Simulation summary

Formula	Symmetry	Theory	Electron effective mass [mₑ]
TlCl4	C2/m	r²SCAN+rVV10	1.70
C$_{28}$H$_{22}$N$_2$Nd$_2$O$_{18}$	#2	r²SCAN+rVV10	14.00
ZnCrP$_2$O$_7$	#2	r²SCAN+U	0.54
RbZnNiCl$_6$	#5	r²SCAN+U+rVV10	4.80